First-principles data

Calculations on germanium-site phosphorus in cubic Si<sub>4</sub>GeC<sub>3</sub> [P-43m, #215] (1/4 substitution) with PBE yield a lattice constant a of 4.661 Å, a mean distance from the doped site to its 4 nearest neighbours of 2.195 Å and a change in volume per atom of -1.584 %.